DFT results

formula, space group, case, functional, remark, result
monoclinic hafnium(IV) oxide, P21/c, "bromine atom occupying an oxygen lattice site (Br_O), charge +1, on the O site with 3 Hf at 2.04 to 2.14 Å", r²SCAN, -, "mean Bader charge per atom for 3 O atoms lying 2.9 Å from the defect center -1.33 e; partial charge q from Bader analysis of one O atom 3.0 Å away from the defect center, the lower in signed value of 2 types there -1.36 e; partial charge q from Bader analysis of one O atom 3.0 Å away from the defect center, the higher in signed value of 2 types there -1.30 e; Bader charge of one Hf atom 3.1 Å from the defect center 2.65 e; Bader charge of one O atom 3.2 Å from the defect center -1.30 e; Bader charge of one Hf atom 3.3 Å from the defect center 2.65 e"
pristine am-InGaZnO4 surface, -, "surface O atom (bonded to Ga, Zn and In, and to Zr of the adsorbate; 1.7 Å below the adsorbate-free surface's top heavy atom) beside intact adsorbed ZrCl4, coverage 0.86 per nm²", r²SCAN on r²SCAN+rVV10 geometries, "one small patch, and a learned potential made the glass", "ground-state Bader charge of O -1.32 e; Bader charge on core-ionised O, counting the hole's positive charge -0.83 e"